Relaxed structures from a DFT study of interstitial C near the interface of nitrided SiO2 on 4H-SiC(11-20)

They can include metastable forms and reference structures, such as a clean host or a free molecule. Learned potentials proposed many of the starting structures, and made any amorphous part.

A periodic cell (C69H4N12O60Si107, charge -1, net moment 1 μB), relaxed in r2SCAN:
252
Lattice="10.6618 0 0 0 10.0772 0 0.2082 1.0451 27.3764" pbc="T T T"
C 2.755 2.15 0.518
Si 2.645 0.196 0.569
Si 0.958 2.856 0.601
N 0.914 4.628 0.635
Si 0.91 7.963 0.623
Si 8.053 0.396 0.744
Si 4.728 5.295 0.716
Si 9.985 5.409 0.688
Si 6.292 7.83 0.707
C 6.344 9.7 0.705
Si 6.324 2.851 0.781
N 4.743 7.046 0.843
N 0.982 9.712 0.78
N 7.901 2.143 0.914
N 6.328 4.604 0.858
N 10.035 7.164 0.912
Si 2.029 5.44 1.73
C 2.038 7.307 1.844
C 0.065 2.138 2.139
C 3.679 4.642 2.097
Si 3.726 7.823 2.09
C 3.661 9.711 2.091
Si 0.103 0.234 2.19
Si 5.403 0.288 2.193
C 5.376 2.163 2.234
Si 3.599 2.753 2.169
Si 8.945 2.776 2.195
C 8.982 4.662 2.15
Si 7.209 5.284 2.208
C 7.236 7.172 2.166
Si 9.009 7.794 2.22
C 8.983 9.698 2.174
C 1.21 5.528 3.256
Si 1.018 7.424 3.624
Si 2.704 0.187 3.687
Si 8.074 0.237 3.744
C 2.7 2.114 3.704
Si 4.455 5.287 3.715
C 4.49 7.186 3.719
Si 6.288 7.79 3.732
C 0.953 9.61 3.714
C 6.287 9.686 3.729
C 8.066 2.144 3.761
Si 0.897 2.68 3.772
Si 6.273 2.771 3.766
C 6.265 4.665 3.755
Si 9.728 5.261 3.826
C 9.774 7.153 3.791
C 0.731 4.482 4.098
Si 5.381 0.225 5.269
C 5.371 2.123 5.289
C 10.686 2.056 5.317
Si 3.584 2.737 5.262
Si 8.921 2.731 5.318
C 3.572 4.625 5.273
Si 7.101 5.269 5.32
C 1.839 7.136 5.343
C 7.138 7.163 5.295
Si 3.591 7.778 5.274
Si 8.924 7.784 5.302
C 3.603 9.67 5.258
C 8.928 9.664 5.295
Si 0.066 10.238 5.262
C 8.839 4.618 5.353
Si 1.789 5.244 5.415
C 2.699 2.113 6.823
Si 0.913 2.72 6.842
Si 6.244 2.742 6.834
Si 4.454 5.26 6.827
C 4.479 7.157 6.831
C 9.812 7.151 6.844
Si 0.933 7.776 6.831
Si 6.25 7.782 6.822
C 0.932 9.655 6.844
C 6.256 9.671 6.823
Si 2.704 10.292 6.807
Si 8.039 10.297 6.828
C 8.02 2.11 6.856
C 0.906 4.606 6.94
C 6.219 4.63 6.855
Si 9.794 5.254 6.854
C 5.354 2.117 8.371
C 10.687 2.103 8.391
Si 3.578 2.74 8.368
Si 8.911 2.734 8.387
C 3.574 4.629 8.382
C 8.902 4.623 8.397
Si 1.797 5.254 8.422
Si 7.129 5.261 8.375
C 1.812 7.148 8.386
C 7.145 7.155 8.363
Si 3.586 7.777 8.366
Si 8.925 7.773 8.368
C 3.588 9.668 8.367
C 8.922 9.661 8.377
Si 5.365 10.3 8.354
Si 10.699 10.29 8.378
C 2.687 2.115 9.927
C 8.017 2.113 9.934
Si 0.905 2.731 9.924
Si 6.24 2.743 9.902
C 6.244 4.631 9.92
Si 4.471 5.261 9.907
Si 9.795 5.253 9.926
C 9.815 7.148 9.912
C 4.485 7.159 9.916
Si 0.932 7.773 9.909
Si 6.262 7.781 9.893
C 0.925 9.662 9.941
C 6.255 9.669 9.894
Si 2.7 10.295 9.913
Si 8.034 10.296 9.91
C 0.908 4.62 9.954
C 5.358 2.129 11.439
C 1.826 7.156 11.441
C 7.154 7.164 11.432
Si 8.942 7.779 11.439
Si 5.376 10.304 11.421
C 10.679 2.108 11.467
Si 3.568 2.746 11.464
Si 8.895 2.726 11.479
C 3.594 4.638 11.455
C 8.896 4.62 11.475
Si 1.807 5.248 11.461
Si 7.125 5.267 11.451
Si 3.607 7.78 11.456
C 3.588 9.678 11.468
C 8.918 9.671 11.46
Si 10.696 10.289 11.488
Si 0.867 2.704 13.029
Si 6.228 2.754 12.991
C 0.907 4.607 13.01
C 6.242 4.644 13.035
Si 4.457 5.272 13.01
Si 9.821 5.265 12.977
C 4.531 7.155 13.029
C 9.867 7.153 12.978
Si 0.975 7.771 12.991
Si 6.297 7.78 12.984
C 6.271 9.675 12.966
Si 2.685 10.319 13.015
Si 8.048 10.28 13.023
C 2.642 2.127 13.055
C 7.995 2.108 13.062
C 0.93 9.659 13.097
N 10.552 1.99 14.349
N 5.202 2.128 14.272
N 3.47 4.611 14.332
N 1.993 7.091 14.265
N 7.3 7.124 14.291
Si 1.858 5.356 14.434
Si 8.914 7.802 14.45
N 8.988 9.564 14.367
Si 5.327 10.442 14.38
Si 3.621 2.857 14.476
Si 7.22 5.365 14.475
Si 3.57 7.806 14.489
C 3.631 9.671 14.496
Si 8.967 2.748 14.555
C 8.974 4.652 14.567
Si 10.577 10.314 14.576
H 3.119 10.026 15.4
O 6.334 10.115 15.594
H 8.39 2.257 15.826
O 6.448 4.92 15.826
O 0.894 5.148 15.757
O 9.616 7.099 15.768
Si 9.953 5.489 15.932
O 4.173 7.309 15.918
O 3.134 2.506 16.011
O 0.423 9.892 16.1
O 4.143 4.683 17.138
Si 5.726 5.046 17.243
Si 6.384 10.015 17.173
Si 3.322 3.321 17.415
O 9.511 5.049 17.429
Si 4.626 7.591 17.438
O 5.13 9.113 17.635
O 7.768 9.341 17.599
Si 0.521 9.983 17.728
O 6.393 1.408 17.794
O 5.826 6.561 17.786
O 0.376 1.456 18.137
O 1.881 3.597 18.06
O 6.391 3.998 18.27
O 1.952 9.456 18.274
O 4.202 2.508 18.519
O 3.409 7.342 18.471
O 10.073 9.156 18.591
Si 5.81 2.564 18.731
Si 0.942 2.681 19.007
Si 9.863 5.034 19.004
Si 8.516 9.287 19.023
O 0.416 6.071 19.311
Si 2.742 8.526 19.345
O 10.326 3.554 19.464
O 7.878 8.025 19.803
O 8.613 5.497 19.934
O 8.248 10.593 19.953
O 3.948 9.322 20.063
O 1.861 2.196 20.238
O 6.287 2.332 20.241
O 1.775 7.935 20.503
Si 0.65 6.81 20.74
Si 8.426 6.876 20.788
Si 7.197 1.213 20.981
O 9.893 7.426 21.238
Si 4.551 9.775 21.49
O 6.134 10.16 21.48
Si 2.361 1.883 21.727
O 3.713 1.021 21.855
O 1.038 5.729 21.883
O 7.461 6.644 22.049
O 8.066 1.971 22.121
O 1.115 1.105 22.418
O 4.314 8.558 22.522
O 2.712 3.21 22.593
O 9.732 4.097 22.635
O 7.044 4.227 22.939
Si 8.365 3.281 23.041
Si 0.211 5.157 23.162
Si 6.849 5.799 23.308
O 5.307 6.297 23.556
Si 4.928 7.871 23.85
O 10.175 6.334 23.981
Si 1.053 10.915 24.014
O 6.364 8.544 24.09
Si 2.385 3.434 24.168
O 1.286 4.599 24.219
O 2.053 9.701 24.324
O 10.194 10.723 24.456
O 8.64 2.795 24.566
O 7.686 5.993 24.683
O 1.674 2.121 24.781
O 8.908 8.268 24.937
O 7.603 10.539 24.94
O 3.68 3.755 25.056
Si 9.099 6.673 25.12
O 3.962 8.197 25.115
Si 8.936 1.335 25.192
Si 7.47 8.956 25.166
Si 2.817 9.219 25.668
O 1.653 8.504 26.529
Si 4.105 4.009 26.599
O 9.494 6.18 26.6
O 7.053 8.438 26.625
O 3.381 10.479 26.581
O 9.178 1.289 26.775
H 0.398 3.49 26.787
O 5.65 3.473 26.825
O 4.224 5.645 26.776
H 6.017 11.082 27.185

A periodic cell (C69H4N12O60Si107), relaxed in r2SCAN:
252
Lattice="10.6618 0 0 0 10.0772 0 0.2082 1.0451 27.3764" pbc="T T T"
Si 2.614 0.169 0.586
C 2.702 2.123 0.553
Si 0.916 2.838 0.619
Si 9.9 5.398 0.634
Si 7.995 0.412 0.706
N 0.834 4.612 0.72
Si 6.173 7.827 0.678
Si 0.882 7.902 0.694
C 6.281 9.701 0.686
Si 6.241 2.851 0.768
Si 4.554 5.288 0.753
N 0.965 9.652 0.817
N 7.832 2.158 0.89
N 6.155 4.603 0.864
N 4.61 7.035 0.868
N 9.975 7.149 0.887
Si 1.821 5.385 1.917
C 8.842 4.658 2.041
C 1.915 7.231 2.045
Si 7.099 5.291 2.149
C 7.158 7.179 2.118
Si 8.919 7.844 2.145
C 3.618 9.667 2.111
C 8.936 9.728 2.135
Si 0.069 0.213 2.197
Si 5.364 0.272 2.195
C 0.03 2.133 2.154
C 5.333 2.156 2.24
Si 3.556 2.731 2.199
Si 8.886 2.774 2.168
C 3.522 4.643 2.209
Si 3.652 7.782 2.162
C 0.721 5.472 3.433
Si 9.572 5.406 3.599
Si 2.703 0.149 3.714
Si 8.059 0.248 3.731
C 2.729 2.058 3.74
C 8.054 2.152 3.745
C 6.267 4.665 3.741
C 4.491 7.178 3.748
C 9.664 7.274 3.728
Si 0.932 7.442 3.721
Si 6.277 7.796 3.722
C 0.931 9.606 3.739
C 6.277 9.688 3.722
Si 0.94 2.584 3.772
Si 6.263 2.768 3.76
Si 4.473 5.282 3.761
C 1.183 4.381 4.112
C 8.955 4.652 5.231
Si 5.4 0.226 5.277
C 0.042 2.076 5.319
C 5.404 2.119 5.298
Si 3.63 2.72 5.293
Si 8.946 2.751 5.281
C 3.719 4.611 5.349
Si 7.157 5.281 5.289
C 7.143 7.174 5.283
Si 3.629 7.786 5.306
Si 8.902 7.829 5.296
C 3.623 9.666 5.275
C 8.926 9.699 5.289
Si 0.067 10.247 5.279
C 1.889 7.115 5.351
Si 1.993 5.24 5.511
C 2.729 2.117 6.834
C 8.064 2.141 6.836
Si 0.948 2.724 6.849
Si 6.29 2.752 6.836
C 6.322 4.639 6.85
Si 9.847 5.283 6.804
C 9.839 7.174 6.81
Si 0.966 7.78 6.834
Si 6.283 7.796 6.831
C 0.956 9.662 6.841
C 6.285 9.684 6.823
Si 2.729 10.296 6.823
Si 8.061 10.325 6.83
C 0.952 4.616 6.914
Si 4.564 5.27 6.871
C 4.521 7.163 6.851
C 0.064 2.113 8.386
C 5.395 2.13 8.366
Si 3.619 2.748 8.38
Si 8.954 2.752 8.377
C 3.629 4.639 8.386
C 8.968 4.642 8.36
Si 1.846 5.267 8.423
Si 7.198 5.275 8.377
C 1.847 7.159 8.382
C 7.187 7.168 8.358
Si 3.624 7.788 8.381
Si 8.961 7.79 8.361
C 3.619 9.678 8.371
C 8.953 9.679 8.366
Si 0.069 10.299 8.384
Si 5.396 10.312 8.359
C 2.726 2.126 9.927
C 8.058 2.13 9.919
Si 0.946 2.74 9.926
Si 6.281 2.756 9.902
C 0.955 4.63 9.941
C 6.294 4.645 9.91
Si 4.519 5.273 9.919
Si 9.844 5.268 9.911
C 4.524 7.17 9.92
C 9.853 7.163 9.898
Si 0.969 7.786 9.912
Si 6.301 7.794 9.896
C 0.959 9.674 9.938
C 6.29 9.682 9.889
Si 2.734 10.306 9.921
Si 8.069 10.311 9.908
C 5.396 2.141 11.433
Si 7.167 5.279 11.45
C 1.864 7.166 11.436
C 7.191 7.176 11.427
Si 8.978 7.792 11.435
Si 5.411 10.316 11.422
C 10.717 2.12 11.46
Si 8.934 2.739 11.473
Si 3.607 2.757 11.47
C 3.636 4.649 11.455
C 8.94 4.634 11.455
Si 1.85 5.26 11.46
Si 3.644 7.792 11.464
C 3.623 9.689 11.468
C 8.952 9.684 11.451
Si 10.73 10.3 11.489
Si 0.903 2.715 13.028
Si 6.264 2.765 12.99
C 0.945 4.618 13.001
C 6.28 4.655 13.028
Si 4.496 5.284 13.014
Si 9.858 5.277 12.969
C 4.566 7.167 13.031
C 9.901 7.164 12.968
Si 1.009 7.782 12.99
Si 6.332 7.792 12.986
C 6.304 9.687 12.961
Si 2.717 10.331 13.017
Si 8.081 10.292 13.018
C 2.679 2.138 13.051
C 8.032 2.12 13.051
C 0.962 9.67 13.091
N 10.585 1.999 14.34
N 5.237 2.137 14.267
N 3.505 4.621 14.328
N 2.026 7.101 14.258
N 7.335 7.133 14.286
Si 1.894 5.366 14.432
Si 8.947 7.812 14.446
N 9.019 9.573 14.356
Si 5.358 10.451 14.378
Si 9.002 2.76 14.549
Si 3.655 2.868 14.479
Si 7.253 5.374 14.476
Si 3.602 7.817 14.494
C 3.661 9.682 14.494
C 9.009 4.663 14.554
Si 10.607 10.323 14.572
H 3.153 10.039 15.4
O 6.359 10.108 15.588
O 0.927 5.152 15.749
H 8.419 2.266 15.816
O 6.471 4.927 15.819
O 9.654 7.106 15.758
Si 9.986 5.495 15.925
O 4.196 7.319 15.922
O 3.154 2.515 16.006
O 0.444 9.887 16.088
O 4.161 4.683 17.133
Si 5.745 5.047 17.239
Si 6.406 10.017 17.169
Si 3.338 3.324 17.417
O 9.529 5.042 17.41
Si 4.65 7.594 17.446
O 5.155 9.116 17.642
O 7.795 9.35 17.584
Si 0.533 9.974 17.719
O 6.411 1.415 17.776
O 5.85 6.56 17.782
O 0.389 1.449 18.118
O 1.897 3.588 18.069
O 6.409 3.996 18.263
O 1.961 9.437 18.256
O 4.217 2.506 18.516
O 3.435 7.339 18.48
O 10.088 9.15 18.588
Si 5.825 2.563 18.721
Si 0.947 2.668 19.001
Si 9.867 5.02 18.989
Si 8.53 9.281 19.014
O 0.42 6.056 19.302
Si 2.742 8.518 19.34
O 10.326 3.54 19.45
O 7.879 8.014 19.775
O 8.609 5.482 19.909
O 8.254 10.578 19.955
O 3.928 9.342 20.058
O 1.836 2.163 20.248
O 6.294 2.321 20.231
O 1.773 7.921 20.494
Si 0.646 6.799 20.728
Si 8.417 6.862 20.758
Si 7.194 1.197 20.972
O 9.883 7.406 21.222
Si 4.539 9.786 21.481
O 6.127 10.148 21.471
Si 2.339 1.853 21.735
O 3.721 1.041 21.866
O 1.026 5.716 21.878
O 7.434 6.631 22.011
O 8.049 1.958 22.121
O 1.127 1.024 22.433
O 4.27 8.574 22.515
O 2.634 3.19 22.607
O 9.674 4.118 22.625
O 6.989 4.218 22.915
Si 8.318 3.283 23.023
Si 10.829 5.164 23.142
Si 6.81 5.795 23.264
O 5.272 6.3 23.532
Si 4.901 7.874 23.823
O 10.152 6.377 23.937
O 6.345 8.54 24.041
Si 0.999 10.871 24.027
Si 2.296 3.41 24.174
O 1.193 4.571 24.232
O 1.936 9.633 24.429
O 10.12 10.717 24.422
O 8.582 2.802 24.556
O 7.657 5.993 24.638
O 1.612 2.083 24.794
O 8.854 8.277 24.986
O 7.535 10.541 24.969
O 3.583 3.743 25.075
Si 9.063 6.679 25.068
O 3.961 8.205 25.115
Si 8.876 1.338 25.168
Si 7.403 8.953 25.16
Si 2.807 9.186 25.713
O 9.485 6.15 26.536
Si 4.013 3.988 26.608
O 6.905 8.419 26.595
O 3.358 10.476 26.599
O 1.754 8.416 26.674
O 9.141 1.31 26.755
H 0.357 3.503 26.796
O 5.567 3.474 26.818
O 4.059 5.62 26.833
H 5.946 11.104 27.178

A periodic cell (C69H4N12O60Si107, charge +2), relaxed in r2SCAN:
252
Lattice="10.6618 0 0 0 10.0772 0 0.2082 1.0451 27.3764" pbc="T T T"
Si 2.604 0.087 0.53
C 2.676 2.036 0.478
Si 0.874 2.826 0.586
Si 4.8 5.419 0.566
Si 9.828 5.382 0.623
Si 8.037 0.411 0.712
Si 0.901 7.81 0.733
Si 6.253 7.872 0.697
C 6.318 9.721 0.689
Si 6.27 2.836 0.762
N 0.736 4.608 0.771
N 4.651 7.107 0.845
N 0.982 9.563 0.839
N 7.847 2.156 0.916
N 6.283 4.611 0.867
N 9.977 7.117 0.896
C 0.029 2.112 2.125
Si 3.497 2.395 2.142
C 3.059 4.24 2.118
C 8.92 4.667 2.138
C 3.607 9.651 2.113
Si 0.069 0.216 2.167
Si 5.391 0.245 2.196
C 5.323 2.152 2.23
Si 8.896 2.776 2.188
Si 1.506 5.279 2.155
Si 7.189 5.305 2.223
C 1.861 7.109 2.195
C 7.201 7.188 2.16
Si 3.644 7.743 2.194
Si 8.979 7.804 2.191
C 8.958 9.7 2.156
C 4.08 4.957 2.299
Si 2.703 0.168 3.739
Si 8.079 0.256 3.744
C 2.664 2.077 3.747
Si 0.884 2.722 3.732
C 0.928 9.669 3.736
C 6.292 9.713 3.731
C 8.056 2.157 3.755
Si 6.265 2.76 3.781
C 0.894 4.626 3.767
C 6.354 4.662 3.794
Si 9.781 5.288 3.757
C 4.539 7.243 3.786
C 9.825 7.181 3.755
Si 0.95 7.783 3.764
Si 6.332 7.838 3.752
Si 4.683 5.411 3.993
Si 0.057 0.232 5.302
Si 5.398 0.245 5.293
C 0.042 2.125 5.28
C 5.381 2.14 5.293
Si 3.609 2.748 5.289
Si 8.933 2.755 5.314
C 8.954 4.646 5.304
C 3.618 4.651 5.288
Si 1.83 5.288 5.298
C 1.845 7.176 5.285
C 7.182 7.184 5.287
Si 3.614 7.822 5.331
Si 8.957 7.809 5.31
C 3.615 9.695 5.278
C 8.944 9.693 5.282
Si 7.209 5.292 5.352
C 2.719 2.144 6.819
C 8.047 2.14 6.838
Si 0.941 2.759 6.834
C 0.956 4.649 6.823
C 6.279 4.656 6.843
C 4.506 7.178 6.838
C 9.842 7.179 6.831
Si 0.953 7.802 6.845
Si 6.285 7.808 6.841
C 0.95 9.689 6.832
C 6.277 9.693 6.819
Si 2.72 10.327 6.841
Si 8.056 10.323 6.841
Si 6.273 2.764 6.85
Si 4.502 5.283 6.878
Si 9.846 5.287 6.851
C 5.381 2.142 8.363
C 10.717 2.138 8.363
Si 3.606 2.762 8.388
Si 8.94 2.762 8.391
C 3.608 4.65 8.379
C 8.946 4.651 8.37
Si 1.834 5.283 8.384
Si 7.173 5.288 8.393
C 1.843 7.176 8.361
C 7.175 7.18 8.358
Si 3.615 7.807 8.393
Si 8.951 7.804 8.381
C 3.611 9.695 8.367
C 8.947 9.691 8.366
Si 5.389 10.326 8.373
Si 10.722 10.321 8.392
C 2.714 2.139 9.919
C 8.046 2.14 9.918
Si 0.935 2.758 9.923
Si 6.27 2.767 9.913
C 0.942 4.647 9.904
C 6.277 4.656 9.91
Si 4.504 5.287 9.926
Si 9.828 5.279 9.925
C 4.513 7.183 9.914
C 9.842 7.174 9.899
Si 0.957 7.799 9.913
Si 6.29 7.807 9.909
C 0.949 9.688 9.929
C 6.281 9.693 9.888
Si 2.724 10.321 9.931
Si 8.059 10.323 9.92
C 10.707 2.133 11.449
C 5.384 2.151 11.432
C 3.622 4.66 11.446
Si 1.837 5.272 11.449
C 1.852 7.178 11.423
C 7.181 7.186 11.426
Si 8.968 7.804 11.447
Si 5.401 10.328 11.432
Si 3.596 2.768 11.476
Si 8.924 2.75 11.483
C 8.927 4.644 11.457
Si 7.155 5.291 11.461
Si 3.632 7.804 11.471
C 3.614 9.7 11.465
C 8.943 9.695 11.45
Si 10.72 10.313 11.494
C 2.67 2.149 13.046
Si 0.894 2.725 13.028
Si 6.255 2.775 12.998
C 0.934 4.629 12.986
C 6.269 4.665 13.027
Si 4.485 5.295 13.018
Si 9.847 5.287 12.977
C 4.555 7.177 13.025
C 9.89 7.174 12.968
Si 0.997 7.792 12.99
Si 6.32 7.802 12.995
C 6.294 9.696 12.961
Si 2.706 10.341 13.023
Si 8.07 10.303 13.028
C 8.023 2.13 13.05
C 0.953 9.68 13.083
N 2.017 7.108 14.246
N 10.577 2.006 14.331
N 5.226 2.144 14.264
N 3.494 4.628 14.321
N 7.325 7.139 14.285
Si 1.885 5.374 14.428
N 9.012 9.582 14.355
Si 5.347 10.458 14.387
Si 3.646 2.876 14.486
Si 7.244 5.38 14.485
Si 3.591 7.825 14.499
Si 8.937 7.821 14.456
C 3.65 9.69 14.494
Si 8.995 2.769 14.556
C 9.001 4.671 14.554
Si 10.601 10.33 14.576
H 3.142 10.047 15.401
O 6.352 10.109 15.587
O 0.919 5.154 15.738
H 8.411 2.269 15.818
O 6.462 4.917 15.817
O 9.647 7.111 15.759
Si 9.98 5.499 15.931
O 4.187 7.313 15.915
O 3.143 2.516 16.004
O 0.449 9.88 16.077
O 4.157 4.672 17.132
Si 5.741 5.035 17.244
Si 6.398 10.005 17.172
Si 3.333 3.314 17.425
O 9.528 5.039 17.412
Si 4.645 7.581 17.444
O 5.142 9.106 17.635
O 7.784 9.326 17.577
Si 0.534 9.953 17.713
O 6.413 1.4 17.782
O 5.849 6.553 17.774
O 0.39 1.427 18.111
O 1.892 3.573 18.079
O 6.407 3.984 18.265
O 1.957 9.412 18.256
O 4.215 2.492 18.518
O 3.431 7.313 18.475
O 10.087 9.123 18.57
Si 5.825 2.55 18.723
Si 0.936 2.646 18.998
Si 9.861 4.994 18.992
Si 8.532 9.261 18.999
O 0.42 6.018 19.321
Si 2.735 8.486 19.337
O 10.311 3.51 19.446
O 7.89 7.998 19.776
O 8.603 5.457 19.912
O 8.264 10.559 19.944
O 3.923 9.31 20.058
O 6.296 2.3 20.235
O 1.814 2.137 20.257
O 1.774 7.89 20.502
Si 0.65 6.767 20.739
Si 8.422 6.841 20.75
Si 7.198 1.167 20.955
O 9.885 7.365 21.246
Si 4.549 9.77 21.462
O 6.138 10.109 21.461
Si 2.356 1.826 21.722
O 3.747 1.035 21.852
O 1.033 5.691 21.906
O 7.435 6.617 22.01
O 8.042 1.912 22.133
O 1.174 0.976 22.46
O 4.261 8.582 22.532
O 2.648 3.165 22.604
O 9.657 4.088 22.619
O 6.975 4.185 22.906
Si 8.303 3.249 23.007
Si 10.821 5.116 23.139
Si 6.799 5.763 23.232
O 5.267 6.278 23.514
Si 4.9 7.848 23.801
O 10.157 6.312 23.982
Si 1.029 10.829 24.044
O 6.328 8.53 24.084
Si 2.305 3.372 24.16
O 1.155 4.481 24.245
O 10.145 10.729 24.445
O 1.871 9.535 24.497
O 8.56 2.789 24.559
O 7.619 5.969 24.633
O 1.715 2.012 24.817
O 8.859 8.239 24.99
O 7.558 10.516 25.037
O 3.578 3.797 25.073
Si 9.03 6.633 25.054
O 3.96 8.117 25.122
Si 8.892 1.34 25.171
Si 7.417 8.927 25.166
Si 2.811 9.09 25.717
Si 4.033 3.971 26.59
O 9.384 6.118 26.561
O 6.94 8.387 26.631
O 3.381 10.391 26.591
H 0.348 3.537 26.736
O 9.179 1.338 26.77
O 5.59 3.489 26.814
O 1.849 8.309 26.774
O 4.097 5.609 26.922
H 5.988 11.096 27.168
